We ran DFT-r2SCAN on H at an interstitial site in Si (charge +1, D3d symmetry, local vibrational mode: the only one, an asymmetric Si-H-Si stretch) (remark: rough, as the stretch pulls hard on its neighbours) and found that its harmonic wavenumber ν̃ is 2118 cm^-1, its vibrational wavenumber in the harmonic approximation using a cell with 64 sites and a single k point is 2154 cm^-1 and its wavenumber ν̃ in the harmonic approximation for ²H on the defect's H site is 1507 cm^-1. When C at an interstitial site in monoclinic HfO2 (charge +2, C1 symmetry, local vibrational mode: the 2nd highest of 3, an asymmetric O-C-O stretch) is calculated with DFT-r2SCAN (remark: its lab check passed, but had no case like this), the harmonic wavenumber ν̃ is 1156 cm^-1, the harmonic wavenumber ν̃ with the defect's carbon-12 atom replaced by carbon-13 is 1125 cm^-1 and the harmonic wavenumber after ¹⁶O → ¹⁸O isotopic substitution of one oxygen atom 1.33 Å from the defect's carbon is 1141 cm^-1. We ran r2SCAN+rVV10 on the band of the wag of SiH2 bonded to two O (mixed with the Si-O stretch of OH bonded to Si; one mode per cell) at the reacting site after the step O-SiH2I* + H2O → O-SiH2(OH)* + HI (earlier: SiH2I2 binds at O-H and loses I as HI) on hydroxylated (101) face of α-cristobalite SiO2 with 4.9 OH nm⁻² present as single silanols (computational cell 1.6 nm² in area) (remark: such values missed their lab check in r2SCAN+rVV10; the product may have lower forms) and found that its band position (harmonic approximation) is 941 cm^-1. When the band of the scissor of NH2 bonded to Si (4 modes per cell) at the reacting site before the step N-H* + Hf(MeCp)2Me(OMe) → N-Hf(MeCp)2(OMe)* + CH4 on β-Si3N4(0001) surface terminated with 6.0 NH2 and 6.0 NH per nm² (computational cell 1.5 nm² in area) is calculated with r2SCAN+rVV10 (remark: such values missed their lab check in r2SCAN+rVV10), the intensity-weighted ⟨ν̃_harm⟩ is 1530 cm^-1 and the harmonic vibrational frequency upon H-to-D isotopic substitution is 1145 cm^-1.